Computed values

compound, case, functional, remark, result
"Si(100)-(2×1), with one Cl on each dimer atom", "etch step (*Ge)SiCl3 + Cl(g) → *Ge• + SiCl4(g) (Cl• breaking the last Si-Ge back bond, from the Si side; once the site has reacted with 2 Cl2; Ge in place of three of the site's Si neighbours), 1.18 nm² cell", RPBE//r2SCAN+rVV10, r2SCAN+rVV10 missed its lab check on barriers; a lower path may exist; includes the strain of a crowded layer; semilocal DFT tends to lower or remove radicals' barriers, ΔE‡ relative to the adsorbed state 0.44 eV
monoclinic HfO₂(1̄11) with hydroxyl coverages of 2.3 OH/nm² (terminal) and 2.3 OH/nm² (bridging), "reaction O-Hf(MeCp)2(OMe)* + H2O → O-Hf(MeCp)2(OH)* + MeOH (co-reactant's ligand exchange; following O-H* + Hf(MeCp)2Me(OMe) → O-Hf(MeCp)2(OMe)* + CH4; the grafted Hf is bonded to one O of the surface), 1.31 nm² surface cell", rev-vdW-DF2//r2SCAN+rVV10, r2SCAN+rVV10 missed its lab check on barriers; a higher saddle may lie on the way; the barrier may be largely the molecule's release from another site, transition-state energy relative to the adsorbed state 1.48 eV; energy of the transition state above the separated reactants 0.38 eV; ΔE‡_rev (adsorbed products) 0.86 eV